Simulation summary

brucite Mg(OH)2 (P-3m1) by HSE06 → ΔE_f -1.79 eV per atom; vs experiment: formation enthalpy = -924.54 kJ/mol (298.15 K)
tetragonal BiOCl (P4/nmm) by SCAN → ΔE_f -1.29 eV per atom; vs experiment: formation enthalpy = -87.3 kcal/mol, or -1.26 eV/atom (298 K)
erbium orthovanadate (ErVO4) (I41/amd) by SCAN → ΔE_f -3.32 eV per atom
inverse spinel nickel ferrite (Imma) by r²SCAN → ΔE_f -1.57 eV per atom; vs experiment: NiFe2O4 (cubic, Fd-3m): formation enthalpy = -1077 kJ/mol